When germanium replacing aluminum (Ge_{Al}) (2-fold site) in Al3Rh [P4_2/mnm] (1 in 24) is calculated with r2SCAN+rVV10, the density of states within about 0.4 eV of the Fermi level is 0.206 states/eV per atom.